Computed values

At the r2SCAN level, CrPt2Al4 [R-3m] shows a net moment of 0.00 μB/atom.

At the PBEsol level, FeBi2PbO6 [R3] shows a net moment of 0.20 μB/atom.

According to vdW-DF2, RhMnNi2Se8 [C2/m] (P = 2 GPa) (remark: not the ground state) has a net moment of 0.21 μB/atom.

At the v2-sregTM level, TaNbV2Se6 [R3] shows a net moment of 0.34 μB/atom.

According to r2SCAN, LuCr2Ga2 [I4/mmm] has a net moment of 0.00 μB/atom.

According to PBEsol, Sr3IrO6 [Fm-3m] (on the lattice of Ba3IrO6) has a net moment of 0.26 μB/atom.

At the PBEsol level, Mn5B2Ga [I4/mcm] (in the unit cell of Mn5B2Si) shows a net moment of 0.76 μB/atom.

At the HSE12s level, CrPt3Te8 [C2/m] shows a net moment of 0.23 μB/atom.

In experiments on Co0.25Ni0.75 (alloy, fcc, Fm-3m), the saturation moment per atom is 0.876 μB (298 K). According to PBEsol, CoNi3 [P-6m2] has a net moment of 0.87 μB/atom.

According to PBEsol, CaYCo [Cmcm] (ferromagnetically ordered) has a net moment of 0.04 μB/atom.

As measured, Ni3Fe (Cu3Au type, Pm-3m) has a saturation moment per atom of 1.2 μB (0 K, ordered state). At the HSE06 level, Ni3Fe [I4/mmm] shows a net moment of 1.41 μB/atom.

According to r2SCAN, Pt7Ni [Fm-3m] (-1% uniaxial strain parallel to [111]) has a net moment of 0.41 μB/atom.

At the PBEsol+SOC level, A-type dysprosium oxide (in the unit cell of Pm2O3) shows a net moment of 1.96 μB/atom.

According to LDA, MnCu2Ga [Fm-3m] (started as I4/mmm) has a net moment of 0.84 μB/atom.

According to r2SCAN, Li2MnZrSe4 [P2/m] (spins alternating (100) planes) has a net moment of 0.00 μB/atom.

At the BEEF-vdW level, MnIr2Al4 [R-3m] shows a net moment of 0.45 μB/atom.